r2SCAN meta-GGA gives the Br<sub>O</sub> defect in rhombohedral YOF (R-3m) (remark: this charge state isn't settled) a shortest Br–Y bond length, q = 0 of 2.62 Å, an off-center distance of the Br dopant, charge state 0 of 0.43 Å, a shortest Br–Y bond length, q = -1 of 2.62 Å, an off-center distance of the Br dopant, charge state -1 of 0.44 Å, a shortest Br–Y bond length, q = -2 of 2.64 Å and an off-center distance of the Br dopant, charge state -2 of 0.46 Å.